{"formula": "CuAl2", "sg": "I4/mcm", "case": "S migration by the interstitial mechanism", "xc": "PBEsol on rescaled r2SCAN geometries", "remark": "not checked against measurements", "migration barrier for diffusion along [001] (without zero-point energy) [eV]": 1.03, "migration barrier for diffusion along [001] (with zero-point energy from r2SCAN) [eV]": 1.00}
{"formula": "titanium nitride Ti2N", "sg": "P4_2/mnm", "case": "C_i diffusion, at rest C takes a site of N and pushes that atom out", "xc": "r2SCAN+rVV10 on rescaled r2SCAN geometries", "remark": "not checked against measurements; the lowest interstitial has a host atom off its site, which may take a high barrier to reach; in the undisturbed crystal it would dissolve less, bind to vacancies much more strongly and perhaps move faster; reaching this path from the most stable site may cost more", "migration barrier for diffusion along [001] (without zero-point energy) [eV]": 0.83, "migration barrier for diffusion along [001] (with zero-point energy from r2SCAN) [eV]": 0.81}
{"formula": "ruthenium oxide RuO2", "sg": "P4_2/mnm", "case": "H_i diffusion", "xc": "PBEsol on rescaled r2SCAN geometries", "remark": "not checked against measurements; run without spin, though r2SCAN would give the crystal moments", "migration barrier for diffusion along [001] (without zero-point energy) [eV]": 0.76, "migration barrier for diffusion along [001] (with zero-point energy from r2SCAN) [eV]": 0.61}